DFT results

Formula	System	Method	Remark	Isotropic HFCC for lanthanum-139 [MHz]	Anisotropic ¹³⁹La hyperfine coupling constant b (A∥ = a + 2b) [MHz]
A-lanthana	substitutional Si impurity at the La site neighboring a substitutional N impurity at the O site, charge +1, spin 1/2, on the O site with 6 La at a mean 2.73 Å, about Cs symmetry, nucleus: La with 6 O at 2.39 to 2.73 Å and 1 N at 2.41 Å, 2.41 Å from the atom with the most spin	r²SCAN on HSE06 geometries	this charge is never the stable one; the isotropic part lacks core polarization	309	65.3